First-principles data

crystal; space group; theory; result
Au6 Ca1 In1; Amm2; r²SCAN; "quadrupole coupling size (In) 129 MHz; highest NQR line (In) 20.4 MHz"
Hf2 Pd1 Si2; P4/mbm; r²SCAN; "interband ε2 (3 eV) 16; interband ε2 (5 eV) 9.7"
La1 Y11; P6/mmm; r²SCAN; volume 34.0 Å³ per atom
Fe4 In1 Zr1; F4̄3m; r²SCAN; formation energy -0.11 eV per atom